First-principles data

According to r²SCAN+rVV10, a surface O atom (bonded to In, and to B of the adsorbate; 0.1 Å above the adsorbate-free surface's top heavy atom) beside the adsorbed product of the step O-BCl2* + H2O → O-BCl(OH)* + HCl (earlier: BCl3 binds at O-H and loses Cl as HCl) on am-InGaZnO₄ with a surface OH concentration of 6.9 per nm² (coverage = 0.86/nm2) (remark: one small patch, and a learned potential made the glass; the surface is metastable, as it has a lower form; the product may have lower forms) has a bond length O-In of 2.08 Å and a bond length O-B (to the adsorbate) of 1.33 Å.